{"compound": "rhombohedral Ti₂CN (11-20) surface", "space_group": "R-3m", "system": "slab thickness = 6.1 Å", "method": "DFT-PBE", "work function [eV]": 3.68}
{"compound": "tetragonal SnP (110) surface", "system": "slab thickness = 10.8 Å", "method": "DFT (LDA)", "work function [eV]": 4.48}
{"compound": "orthorhombic titanium niobium oxide TiNbO₄ (100) surface", "space_group": "Cmmm", "system": "slab thickness = 6.6 Å", "method": "DFT-PBEsol", "work function [eV]": 4.69}
{"compound": "NiP", "space_group": "Pbca", "system": "(010) surface, 3.4 Å film", "method": "DFT-PBEsol", "work function [eV]": 5.21}
{"compound": "rhombohedral titanium aluminum oxide TiAlO₃ (11-20) surface", "space_group": "R3c", "system": "slab thickness = 7.4 Å", "method": "DFT (LDA)", "work function [eV]": 3.96}
{"compound": "orthorhombic tantalum niobium nitride TaNbN₂ (100) surface", "space_group": "Imm2", "system": "slab thickness = 5.9 Å", "method": "DFT-PBE", "work function [eV]": 4.20}
{"compound": "β1-NiZn", "space_group": "P4/mmm", "system": "(110) surface, 7.5 Å film", "method": "DFT-PBEsol", "remark": "doubtful", "work function [eV]": 4.58}
{"compound": "fcc Ag (001) surface", "system": "slab thickness = 10.3 Å", "observed": "work function 4.64 eV (fcc, single crystal, (001) face)", "method": "DFT-PBEsol", "work function [eV]": 4.32}
{"compound": "YTaSe6", "space_group": "Pm", "system": "sheet, 2 layers", "method": "DFT-r2SCAN", "remark": "doubtful", "work function [eV]": 5.73}
{"compound": "trigonal Au-Cu-Sn-Bi compound AuCuSnBi (11-20) surface", "space_group": "P3m1", "system": "slab thickness = 4.4 Å", "method": "DFT-PBE", "work function [eV]": 4.30}
{"compound": "tetragonal ruthenium nickel silicide RuNiSi₄ (101) surface", "space_group": "P4/mmm", "system": "slab thickness = 12.8 Å", "method": "DFT-PBE", "work function [eV]": 4.96}
{"compound": "molybdenum germanide MoGe₂", "system": "(001) thin film, t ≈ 12 Å, outermost Ge atoms replaced with Si", "method": "PBEsol+SOC", "work function [eV]": 4.46}